Calculations on GaInCdSe₄ (I4̄, No. 82) with DFT-PBE yield an E_form of -0.60 eV/atom.